Positive charge carriers (holes) in ordered Mg0.5Zn0.5SO4 (P2_1/c) was studied in HSE06 + spin-orbit coupling, where its thermopower S with 1e+18 carriers/cm³ at 900 K equals 845 uV/K, its thermopower S with 1e+19 carriers/cm³ at 900 K equals 647 uV/K, its thermopower S with 1e+20 carriers/cm³ at 900 K equals 448 uV/K and its thermopower S with 1e+21 carriers/cm³ at 900 K equals 250 uV/K.